Simulation summary

Crystal; Case; Method; Remark; C_Q(¹⁷O) [MHz]
melt-quenched amorphous InGaZnO₄ (quench rate 270 K/ps); "O atom (bonded to 2 Ga and 1 Zn; to 2 Ga and 2 Zn without the defect; 3.37 Å from the defect) at an O vacancy (charge +2; the missing O was bonded to 1 In, 1 Ga and 1 Zn; nearest metals Ga at 1.7 Å, Zn at 2.4 Å, In at 2.9 Å, Zn at 3.1 Å and In at 3.6 Å)"; LAK on r2SCAN geometries; "such values missed their lab check; a learned potential made the glass; the structure isn't a minimum in HSE06"; 5.65